Computed values

At the r²SCAN level, KSiB2 (No. 139) shows a magnetic moment per atom of 0.0 μB per atom.
According to r2SCAN+rVV10, SrEuSe2 (No. 166) (remark: the magnetic order is undecided) has a maximum on-site magnetic moment of 6.85 μ_B, a magnetization of 0.69 T, a Fermi-level spin polarization magnitude of 98 % and a ferromagnetic stabilization energy relative to the lowest competing magnetic order of 3 meV per magnetic atom.